{"compound": "MoO3", "space_group": "P1", "system": "neutral missing O atom (v_O) (site 3 of 12), 32-atom supercell, Mo-rich conditions", "method": "r²SCAN", "formation enthalpy [eV]": 1.03}
{"compound": "Zr3MoRu2Si3", "space_group": "Cm", "system": "neutral Zr vacancy (site 1 of 2), 27-atom cell", "method": "r2SCAN+D3(BJ)", "near-Fermi-level density of states (DOS, window half-width ≈ 0.4 eV) [states/eV per atom]": 0.510}
{"compound": "CuAlSTe", "space_group": "I212121", "system": "Ge dopant on an Al site (Ge_Al), sublattice concentration 1/8", "method": "HSE", "theoretical largest gap near E_F [eV]": 0.608, "theoretical gap between the highest occupied and lowest unoccupied levels [eV]": 0.000}
{"compound": "VSn", "space_group": "P6/mmm", "system": "(10-10) surface, 12.5 Å film", "method": "HSE", "near-Fermi-level density of states (DOS, window half-width ≈ 0.2 eV) [states/eV per atom]": 0.452}
{"compound": "Ti4AgZn", "system": "thin (110)-oriented layer, about 8 Å thick, with gold in place of the outermost silver", "method": "HSEsol", "remark": "doubtful: the cells may be in different spin or electronic states, so their differences needn't come from the stated change", "electron work function [eV]": 3.93}
{"compound": "La2Ir2Pt2P3", "space_group": "I-4m2", "system": "Se substituting for P (5-fold site), 1 in 12", "method": "GGA-PBEsol", "remark": "doubtful: it relaxed to a cell whose proportions differ from the given one's by over 8%", "near-Fermi-level density of states (DOS, window half-width ≈ 0.4 eV) [states/eV per atom]": 0.359}
{"compound": "Hf2ZrAgN", "space_group": "P4/mmm", "system": "neutral B interstitial (B_i), supercell size: 30 atoms, reference: pure elements", "method": "r²SCAN", "formation enthalpy [eV]": -0.22}
{"compound": "Ti5CuSb3", "space_group": "P63/mcm", "system": "Pb dopant on a Sb site (Pb_Sb), sublattice concentration 1/12", "method": "SevenNet-l3i5 (machine-learned potential)", "energy of substitution [eV]": 1.23}